Simulation summary

AlSbO3 (space group Pm-3m) by revPBE -> calculated minimum vertical band gap 1.186 eV
Li2MgSn (space group P63/mmc) by PBE -> formation energy per atom -0.32 eV/atom